DFT results

## crystalline W3ZrN4/a-Al2O3 interface
r2SCAN with HSE06 band edges results
remark: a learned potential made the glass; doubtful
hole barrier: 3.767 eV